formula, space group, case, theory, remark, result
"loss of one O atom from adsorbed N2O to the Ir(111) surface, leaving N2* and O*, at a chlorine precoverage of 7.8 atoms per nm²", -, surface cell area 1.03 nm², rev-vdW-DF2, "the layer rearranges into a higher form than its reference, and a lower one may exist; the search may have missed a lower arrangement of the layer", "d(N–O) at the transition state for the bond being cleaved 1.46 Å; rigid-slab imaginary frequency at the first-order saddle point, given as a positive number 301 cm⁻¹; Bader charge on the adsorbate in the transition state (net) -0.64 e; ΔZPE‡ (forward) -0.06 eV"
rhombohedral LaAlO3, R-3c, "N on O's site next to a vacancy of Al, charge +2, C1 symmetry", RPBE at r2SCAN's lattice, -, average distance between the defect N atom and 2 neighboring O atoms 1.282 Å
polar Pca2₁ phase of HfO2 with 6.25 cat.% Ce, -, "epitaxially strained to the (001) plane of the polar phase at +1% biaxial strain, in its own lowest-energy orientation, single Hf30Ce2O64 SQS", DFT (LDA), not checked against measurements, shortest pseudocubic lattice parameter 4.975 Å; second-longest pseudocubic lattice parameter 5.056 Å; longest cell edge in the pseudocubic setting 5.252 Å
reactant complex of the gas-phase reaction Ru(C2H5)Cp(CO)2 + Si(NH2)(OSiH3)3 → Ru(NHSi(OSiH3)3)Cp(CO)2 + C2H6, -, singlet; second reactant: a molecular model of an amino group on oxide; surface modeled: silicon oxynitride, ωB97X-D3(BJ), -, ruthenium–carbon distance for the bond that the reaction cleaves 2.13 Å; MBO of the Ru–C bond that breaks in the reaction 0.90; hydrogen–nitrogen distance for the bond that the reaction cleaves 1.01 Å; MBO of the H–N bond that breaks in the reaction 0.93; ruthenium–nitrogen distance for the bond that the reaction forms 4.69 Å; Mayer bond order (MBO) of the Ru–N bond created during the reaction 0.00
ferroelectric orthorhombic ZrO2, -, Fe interstitial (Fe_i), r2SCAN with HSE06 band edges, a lower state may be missing; a further charge may be stable, lowest thermodynamically stable charge state -2 e
CH3OH* → CH3O* + H* on Mo(321) already carrying 3.0 × 10¹⁴ (CH3)3CN/cm², -, surface cell area 1.67 nm², r2SCAN+rVV10//rev-vdW-DF2, the same calculation in rev-vdW-DF2 missed its lab check on clean surfaces' barriers; the layer has a lower arrangement that the search missed; the search may have missed a lower arrangement of the layer; any barrier to entering the layer is left out, energy of the activated complex relative to the reactant in the gas phase -0.68 eV
"thermal ALD of HfSi on Si-terminated HfSi(210) (axes b < c < a) from HfCpCl3, then SiH3N(CH3)2", -, "doses: 10 Pa for 2 s then 100 Pa for 10 s, with 5 s purges", a mean-field microkinetic model on RPBE//rev-vdW-DF2 (worse than guessing on published processes), "this model missed its lab check; the model has no sink for the precursor's carbon, so any that stays limits growth; no growth of HfSi, with solid C favoured; that may be false, as this functional puts deposition too far uphill", net growth per cycle (GPC) of Hf at 300 °C 0.00 atoms/nm²; net growth per cycle (GPC) of Si at 300 °C 0.00 atoms/nm²; net growth per cycle (GPC) of Hf at 400 °C 0.00 atoms/nm²; net growth per cycle (GPC) of Si at 400 °C 0.00 atoms/nm²
wurtzite GaN, -, "Fe at the Ga position paired with B at the Ga position (Fe_Ga–B_Ga), charge 0, C1 symmetry, local vibrational mode: the 4th highest of 7, mostly of atoms other than the defect's B, in a phonon gap", DFT (r2SCAN), -, fraction of the mode's kinetic energy on one N atom 1.65 Å from the defect B atom 0.37; fraction of the mode's kinetic energy on one N atom 1.66 Å from the defect B atom 0.23; fraction of the mode's kinetic energy on one N atom 1.67 Å from the defect B atom 0.11; fraction of the mode's kinetic energy on one N atom 1.68 Å from the defect B atom 0.10; mode KE fraction on one nearby Fe 0.02
SiH2Cl2 adsorbed on the Si-terminated (110) face of Mo3Si after preadsorption of 3.7 N(CH3)2 species per nm², -, surface cell area 1.35 nm², RPBE//rev-vdW-DF2, "the same calculation in rev-vdW-DF2 missed its lab check on clean surfaces; the layer rearranges into a higher form than its reference, and a lower one may exist; the search may have missed a lower arrangement of the layer", E_ads (negative if bound) -0.25 eV
zircon (ZrSiO4), -, "P at the Si position paired with N at the O position (P_Si–N_O), Cs-symmetric defect, net charge 0", HSE06 at r2SCAN's lattice, -, N-P bond distance at the defect site 1.560 Å
reaction Rh(MeCp)(chd)* → Rh(cyclo[C(CH2)CHCHCHCH])(chd)* + H* on Rh(211) precovered with 7.9 O per nm², -, "1.78 nm² cell, chd: 1,3-cyclohexadiene", harmonic transition-state theory on r2SCAN+rVV10//rev-vdW-DF2, "the same calculation in rev-vdW-DF2 missed its lab check on clean surfaces' barriers; the layer rearranges into a higher form than its reference, and a lower one may exist; an adsorbate's ring lies on the surface, and has nearly left its metal; the slab's lower magnetic state isn't used; may be too fast, as any rise to the separated fragments isn't counted", lg(k_fwd/s⁻¹) at 200 °C 8.2; lg(k_fwd/s⁻¹) at 300 °C 9.0; lg(k_fwd/s⁻¹) at 400 °C 9.6
amorphous In-Zn oxide (In:Zn = 2:1), -, "O atom (bonded to 3 In; 3.57 Å from the defect) at an O vacancy holding one H (charge +1; as H on metal; the missing O was bonded to 3 In and 1 Zn; nearest metals In at 2.0 Å, Zn at 2.2 Å, In at 2.2 Å, In at 2.7 Å and Zn at 3.3 Å)", DFT (r2SCAN), such values missed their lab check; a learned potential made the glass, C_Q(¹⁷O) 1.96 MHz; EFG asymmetry parameter η 0.45
surface reaction NH3(ads) + Br(ads) → NH2(ads) + HBr(ads) on Hf/N-terminated HfN(100), -, -, rev-vdW-DF2, "this method missed its lab check; freeing the products takes more than this barrier; only an estimate, as no saddle converged; a reactant or product has no intact minimum", "E_TS − E_IS, with the reactants adsorbed separately as the initial state 2.11 eV"
rhombohedral (R3m) InGaZnO4 in which 4% of the Ga is replaced by Ge ([Ge] = 4.9×10²⁰ cm⁻³), -, "gallium and zinc occupying different crystal layers, neutral dopant superlattice, r2SCAN cell parameters of the undoped host, SOC excluded", DFT (r2SCAN), the same calculation in HSE06 missed its lab check, "calculated E_g(doped) − E_g(undoped), taken between host-like band edges -0.042 eV"
"hydroxylated wurtzite ZnO(0001), with 5.6 bridging OH per nm²", -, "ordered monolayer of the aminosilane C16H37NSi (O-H* + R-SiMe2(NMe2) → O-SiMe2R* + HNMe2, R = dodecyl), 2.22 molecules per nm², 2 per cell", r2SCAN+rVV10 on rev-vdW-DF2 geometries, not checked against measurements; the polar slab has an unscreened field, grafting energy per molecule from the vapour onto the ungrafted surface (favourable when negative) -1.74 eV
bilayer of GaSe-type GaInS2 (S-Ga-In-S from the bottom) on PtSe2 sliding from AbC AbbA to AbC BccB stacking, -, "stacking sequence read from the bottom up, capital letters denote anions, lattice-matched by strain", r2SCAN+rVV10, not checked against measurements, "lattice constant a 3.698 Å; biaxial strain in the PtSe2 layer 0.30 %; biaxial strain of the GaSe-type GaInS2 (S-Ga-In-S from the bottom) layer -0.31 %; magnitude of the electrostatic potential step across a lone GaSe-type GaInS2 layer on this lattice 0.418 V; Δ(V_vac,top − V_vac,bottom) -82.6 mV; switchable out-of-plane polarization P_2D (half the absolute change in dipole per area) 0.366 pC/m"
ZnTe (F-43m) with Al on 1.56% of the Zn sites (2.8×10²⁰ cm⁻³), -, "periodic array of neutral dopants, at the undoped r2SCAN+rVV10 lattice, no spin-orbit coupling", DFT (r2SCAN), the same calculation in HSE06 missed its lab check, "calculated E_g(doped) − E_g(undoped), taken between host-like band edges -0.018 eV"
bare hexagonal La2O3(0001), -, "C atom (bonded to H and 2 C, and to La of the surface) of intact adsorbed hexafluoroacetylacetone (enol), coverage 0.83 per nm²", r2SCAN ΔSCF on r2SCAN+rVV10 geometries, not checked against measurements, initial-state part of the C 1s shift (relative to C bonded to H and 2 C in gaseous Hhfac) -1.42 eV
interstitial C at the coincidence interface of Si-terminated CoSi2(111) with bcc Ta(110), -, "Γ = 1/1.22 atoms/nm², 5:8 interface supercell, twisted by 24.7°, Ta lattice strained 0.5% and -1.5%", DFT-PBEsol, "the same calculation in r2SCAN missed its lab check; an idealized interface, with no sites tried inside the Ta; it's nearly two separate defects in one place; on the faces it's nearly two separate defects; the conductor would break within itself first", "Rice-Wang change in cleavage work per impurity atom (negative when embrittling), impurity left on the CoSi2 side of the cleaved interface 1.71 eV"
Si-O bond cleavage in Si(OH)3-OH by HF2⁻ in aqueous solution, -, "explicit solvation by 6 further H2O, 1 mol dm⁻³ etchant, by an associative mechanism", r2SCAN-D4/SMD//B3LYP-D4, "this method missed its lab check; in ωB97M-V/SMD it lies below a neighboring minimum, so is no barrier from that side", ΔG(separated reactants → TS2) at 25 °C (H transfer) 27.5 kJ mol⁻¹
an As vacancy with added N near the interface of Al2O3 on Ga-terminated GaAs(001), -, "1.7 Å into the GaAs from interface 1, the upper cation-terminated (001) face of GaAs against Al2O3", DFT (r2SCAN), one site in one model; the defect moves or rebonds away from this site; not checked against measurements, binding energy relative to an isolated N atom with the Fermi level at the conduction band minimum of GaAs (positive = bound) 5.48 eV
amorphous indium gallium zinc oxide with an atomic ratio of In:Ga:Zn = 3:1:1, -, "O atom (bonded to 2 In and 1 Zn; 3.91 Å from the defect) at an O vacancy with one H 3.9 Å away (charge +1; as H on metal; the missing O was bonded to 1 In and 3 Zn; the metals nearest to the vacant site are Zn at 2.0 Å, Zn at 2.1 Å, Zn at 2.4 Å, In at 2.5 Å and In at 3.0 Å)", HSE06 on r2SCAN geometries, such values missed their lab check; a learned potential made the glass, C_Q(¹⁷O) 5.12 MHz
NiSi2, -, "open [11-2] step on the (111) surface, fluorite structure, unreconstructed, single-layer step", r2SCAN+rVV10 on rescaled PBEsol geometries, this method missed its lab check, line energy of an isolated step (extrapolated from terraces 3.8 to 13.3 Å wide) 169.3 meV/Å
α-quartz SiO2, P3221, "N on O's site next to interstitial Li, in its lowest form at each charge", DD-r2SCAN, not checked against measurements, "lowest principal value of the force dipole tensor at defect charge q = 0 (positive when it dilates the crystal) 0.7 eV; intermediate eigenvalue of the elastic dipole tensor in charge state 0 (positive for lattice expansion) 1.9 eV; elastic dipole tensor, max. principal value (q = 0, > 0 for expansion) 5.2 eV"
aluminum diffusion along the CSL heterointerface of Rh(111) and β-phase Si3N4(0001), -, "coincidence-site match of 25:3 surface cells, θ = 30°, Si3N4 strain 2%, 2%", RPBE, the same calculation in r2SCAN missed its lab check; an idealized interface, segregation energy referenced to the solute's lowest-energy site in bulk Rh (negative values favor segregation) -0.35 eV
clean Ru(0001), -, "ordered monolayer of the carboxylic acid C12H25NO2 (R-COOH → RCOO* + ½ H2, R = 11-aminoundecyl), 3.97 molecules/nm², 1 per cell", rev-vdW-DF2, this kind of calculation missed its lab check, "SAM thickness (uncoated surface's top atom to molecules' top atom, H atoms excluded) 13.3 Å"
a-InZnO (In:Zn = 1:1), -, "In atom (bonded to 6 O at 2.11 to 2.29 Å), defect-free, melt-quenched sample 6", HSE06 on r2SCAN geometries, "such values missed their lab check, which had only other elements; a learned potential made the glass", C_Q(¹¹⁵In) 100 MHz
reaction HBr* → Br* + H* on Al/Sc-terminated Al3Sc(111) precovered with 8.6 Br per nm², -, surface cell area 1.16 nm², RPBE//rev-vdW-DF2, not checked against measurements, reaction energy for separately adsorbed reactants and products 0.24 eV
tetragonal (P42/nmc) HfO2 co-doped with 6.25 at.% La and 3.12 at.% W (cation basis), -, "fully relaxed, single Hf29La2WO64 SQS", hybrid DFT (HSE06), "not checked against measurements; the tetragonal cell is distorted, and is tetragonal only on average", calculated electronic band gap (counting any defect levels) 4.54 eV
the reaction SiH3CH3* → CH3* + SiH3* on Si-terminated tetragonal MoSi2(112) precovered with 6.5 CH3 per nm², -, 1.24 nm² cell, harmonic transition-state theory on rev-vdW-DF2, "this method missed its lab check on clean surfaces' barriers; the layer has a lower arrangement that the search missed; the barrier may be far too high, as the path may not begin at the reactant's lowest pose; the surface itself rearranges; counts from the reactant's rearranged layer; the top may be too high, as its layer is in a higher form than the reactant's; may include a further rebuilding of the surface", "log10 of the reactive sticking coefficient at 300 °C, neglecting site blocking by the layer -27.5"
amorphous indium gallium zinc oxide with an atomic ratio of In:Ga:Zn = 2:1:3, -, "O atom (bonded to 2 In and 2 Zn; 3.18 Å from the defect) at an O vacancy holding one H (charge +1; as H on metal; the missing O was bonded to 3 In and 1 Zn; nearest metals In at 2.0 Å, In at 2.1 Å, Zn at 2.5 Å, In at 2.6 Å and Zn at 3.2 Å)", DFT (r2SCAN), "not checked against measurements; a learned potential made the glass; without the cell's charged background, about 0.2 eV higher per unit of positive charge; with the core hole its sign may differ", initial-state O 1s core-level shift (CLS) from the mean O binding energy in the defect-free film 0.06 eV; initial-state oxygen 1s core-electron binding energy minus that of the same atom without the defect 0.06 eV
gas-phase dissociative ionization e⁻ + AsCl2(OiPr) → AsCl(OiPr)⁺ + Cl + 2 e⁻, -, -, PBE0-D3(BJ)//ωB97X-D3(BJ), not checked against measurements, thermochemical threshold E_th(0 K) 10.94 eV